formula & space group & system & functional & remark & result \\
\hline
bare Cu(111) & - & band of the antisymmetric Ru-C stretch of CH bonded to two C and Ru (2 modes per cell) at the reacting site after the step RuCp2 → Ru(C5H5)* + C5H5*, 0.9 nm² cell & DFT (PBEsol) & the product may have lower forms & mean bond distance of the stretching bonds 2.146 Å \\
cleavage of Si-O in Si(CF$_{3}$)(OH)$_{2}$-OSiH$_{3}$ by H$_{3}$PO$_{4}$ in water, Si(CF$_{3}$)(OH)$_{2}$-OSiH$_{3}$ being a cluster model of either a low-k film or a silane monolayer & - & 3 additional explicit H₂O, etchant at 1 mol L⁻¹, alternative pathway (associative) rather than the lowest found & PBE0-D3(BJ)/SMD//B3LYP-D4 & this method missed its lab check & largest free energy barrier at 25 °C measured from the reactants or any preceding minimum 44.7 kJ mol⁻¹ \\
amorphous SiO2 on amorphous InGaZnO4 (model 2) & - & O atom (bonded to 2 Ga at 1.91 Å and 1 Sn at 2.02 Å; bonded to the added Sn; 4.0 Å into the amorphous InGaZnO4 from the interface) at Sn on Ga's site with added F (charge 0; 5.0 Å into the amorphous InGaZnO4 from the interface) in a stack & HSE06 ΔSCF & atoms' shifts narrowly missed their lab check; one small model of the interface & ΔE$_{B}$(O 1s) referenced to the average line position inside the a-InGaZnO$_{4}$ layer without the defect 0.58 eV \\
tetragonal rutile O$_{2}$Sn & - & complex formed by substitutional N on the O site and substitutional N on the O site (NO–NO), charge 0, spin 1, about C2h symmetry, nucleus: O with 3 Sn at 2.06 to 2.07 Å, 2.93 Å from the atom with the most spin, mean of 4 alike & r2SCAN on HSE06 geometries & in a test radical the isotropic part was over 25% off the all-electron value & ¹⁷O Fermi contact term -1.46 MHz; ¹⁷O anisotropic HFCC A$_{aniso}$ (A∥ = A$_{iso}$ + 2A_aniso) -1.47 MHz \\
H-saturated diamond(100)-(2×1) dimer rows, one H per dimer atom & - & etch step (*C)2(*CH)CH + H(g) → (*C)2CH2 + *CH• (H• breaking the C-C dimer bond), 1.01 nm² supercell & ωB97M-V//r2SCAN+rVV10 with a CCSD(T) cluster correction & not checked against measurements; its electronic state is in doubt & reactant adsorption energy before reaction (negative means binding) 0.02 eV \\
OH-terminated α-Al$_{2}$O$_{3}$(0001) with 15.3 bridging OH nm⁻² & - & band of the C-O stretch of CO bonded to Ru (the higher in wavenumber of 2 such; one mode per cell) at the reacting site after the step Ru(chd)(CO)3 → Ru(chd)(CO)2* + CO (chd = 1,3-cyclohexadiene), 1.4 nm² surface cell & DFT (PBEsol) & such values missed their lab check in r2SCAN+rVV10; the product may have lower forms & band position (harmonic approximation) 1985 cm⁻¹ \\
a-InGaO (In:Ga = 2:1) & - & O atom (neighbours Ga at 2.07 Å (which has 6 O), In at 2.11 Å (6 O), In at 2.14 Å (6 O), In at 2.42 Å (7 O); 3.67 Å from the defect) at an O vacancy (charge +2; the missing O was bonded to 2 In and 2 Ga; nearest metals In at 1.8 Å, Ga at 2.1 Å, In at 2.2 Å, Ga at 2.6 Å and Ga at 3.4 Å) & DFT (r2SCAN) & such values missed their lab check; a learned potential made the glass; includes a lasting rearrangement of the glass & ¹⁷O C_Q -1.87 MHz; quadrupolar asymmetry parameter η$_{Q}$ 0.72 \\
aqueous-phase Ti–O bond scission by HF + H$_{3}$O⁺ in the TiO$_{2}$ model cluster TiF$_{3}$-OTi(OH)$_{3}$ & - & 3 additional explicit water molecules, 1 M preassociated etchant, incoming ligand binds to the metal first & r2SCAN-D4/SMD//B3LYP-D4 & this method missed its lab check; the change with temperature is unreliable; the metal has fewer neighbors than in many solids, so may react far more easily than its film; the metal may hold too few waters; ωB97M-V's barriers on metals are below measured ones; forms with a further bridge, which can be much lower, were left out & log10 of the Eyring rate constant per bond (s⁻¹) at 80 °C and 1 M preassociated etchant 4.3 \\
argutite (GeO$_{2}$) & - & complex formed by substitutional Si on the Ge site and an O monovacancy (SiGe–VO), charge +1, spin 1/2, about C2v symmetry, nucleus: Ge with 6 O at 1.87 to 1.91 Å, 3.42 Å from the atom with the most spin, mean of 4 alike & r2SCAN on HSE06 geometries & this charge is never the stable one & C$_{Q}$(⁷³Ge) 16.2 MHz; Voronoi atomic spin population ρ 0.005 electrons \\
one F atom on free-standing graphene with a divacancy whose 4 rim atoms are replaced by O & - & - & rev-vdW-DF2 on r2SCAN+rVV10 geometries & r2SCAN+rVV10 missed the one such barrier measured; the atom probably desorbs more easily than it passes; partly strain, at r2SCAN+rVV10's lattice constant & permeation barrier across the sheet relative to the landing site 4.27 eV \\
amorphous In-Ga-Zn-O (In:Ga:Zn = 2:1:3) & - & Zn atom (bonded to 4 O; 3.25 Å from the defect) at an O vacancy (charge 0; the missing O was bonded to 3 In and 1 Zn; nearest metals In at 2.2 Å, In at 2.3 Å, Zn at 2.4 Å, Zn at 3.2 Å and Zn at 3.2 Å) & HSE06 on r2SCAN geometries & such values missed their lab check; a learned potential made the glass; it may ionize in a larger cell; includes a lasting rearrangement of the glass; the sign means little, as η is near 1 & ⁶⁷Zn quadrupolar coupling constant C_Q 20.3 MHz \\
free-standing rutile (P42/mnm) TiO$_{2}$(110) slab with 6 cation layers & - & unpassivated slab, 2×1 in-plane supercell, 1 Be in place of Ti and 1 missing O per 38 Å², dopants in the second cation plane & r2SCAN on r2SCAN+rVV10 geometries & the same calculation in r2SCAN+rVV10 missed its lab check & E$_{seg}$(Be) vs. slab center, negative means segregation is favored 0.260 eV per Be \\
HCOOH(ads) → HCOO(ads) + H(ads) on acetylacetonate-covered Ru(0001) (2.5 ligands/nm²) & - & 1.59 nm² cell, acac: acetylacetonate & harmonic transition-state theory on RPBE//rev-vdW-DF2 & the reactant is unbound in this method, so this means little & log10(k$_{f}$/s⁻¹) at 200 °C 13.0; log10(k$_{f}$/s⁻¹) at 300 °C 13.1; log10(k$_{f}$/s⁻¹) at 400 °C 13.1 \\
hexagonal La$_{2}$O$_{3}$ & P$\bar{3}$m1, no. 164 & substitutional Mn on the La site (MnLa), charge 0, spin 2, about C1 symmetry, nucleus: Mn with 4 O at 1.89 to 1.93 Å, part of the defect and with the most spin & PBEsol on HSE06 geometries & transition-metal guests' couplings missed their lab check; the orbital term is left out, and may be large & A$_{iso}$(⁵⁵Mn) 31.1 MHz; ⁵⁵Mn anisotropic hyperfine coupling b (A∥ = a + 2b) 22.9 MHz \\
polar orthorhombic (Pca21) ZrO$_{2}$ with Sc on 6.25% of the cation sites and Mo on 3.12% of the cation sites & - & stress-free, one SQS (Zr$_{29}$Sc$_{2}$MoO$_{64}$), homogeneous switching, polar layers become spacers and spacers become polar & DFT (r2SCAN) & not checked against measurements; another path to the same state is lower & activation barrier for ferroelectric switching 64.2 meV per formula unit \\
a-InZnO (In:Zn = 5:1) & - & O atom (bonded to 2 In and 2 Zn; 3.72 Å from the defect) at an O vacancy holding one H (charge -1; as H on metal; the missing O was bonded to 3 In; nearest metals In at 1.9 Å, In at 2.0 Å, In at 3.4 Å, In at 3.5 Å and Zn at 3.5 Å) & DFT (r2SCAN) & not checked against measurements; a learned potential made the glass; it may ionize in a larger cell; metals trap two of the electrons, and in HSE06 such forms are almost never as stable as charge +1; without the cell's charged background, about 0.2 eV higher per unit of positive charge; with the core hole its sign may differ & initial-state contribution to the O 1s binding energy shift from the average over O atoms in the defect-free film -0.15 eV; initial-state O 1s core-level binding energy shift relative to the same atom in the defect-free structure 0.07 eV \\